{"compound": "BaPd2Zn", "space_group": "No. 166", "method": "WC", "density of states within about 0.2 eV of the Fermi level [states/eV per atom]": 0.392, "mean Fermi velocity [10⁵ m/s]": 6.375}